* hexagonal Al3 C5 Hf3 (#194), dilute F solute: r²SCAN enthalpy of solution of F substituting for C -1.99 eV, enthalpy of solution of F substituting for C at the solubility limit 3.16 eV, F_C defect relaxation volume ΔV_rel 3.6 Å^3
* monoclinic C4 Hf5 Ta1 (#12), dilute F solute: r²SCAN enthalpy of solution of F substituting for C -3.96 eV, enthalpy of solution of F substituting for C at the solubility limit 1.09 eV, F_C defect relaxation volume ΔV_rel 3.4 Å^3
* rhombohedral ordered Zr0.5Ti0.5C (#166), dilute F solute: r²SCAN enthalpy of solution of F substituting for C -5.18 eV, enthalpy of solution of F substituting for C at the solubility limit -0.39 eV, F_C defect relaxation volume ΔV_rel 3.2 Å^3